| Compound | Symmetry | Theory | Result |
|---|---|---|---|
| BaMgGaAl2 | Imm2 | r2SCAN | ⟨V_Bader⟩(Ba) 27.5 Å3; ⟨V_Bader⟩(Mg) 8.2 Å3; ⟨V_Bader⟩(Ga) 34.0 Å3; ⟨V_Bader⟩(Al) 26.3 Å3 |
| ScZrNi2Sb2 | I-42d | r2SCAN | ⟨V_Bader⟩(Sc) 11.4 Å3; ⟨V_Bader⟩(Zr) 14.9 Å3; ⟨V_Bader⟩(Ni) 15.9 Å3; ⟨V_Bader⟩(Sb) 27.5 Å3 |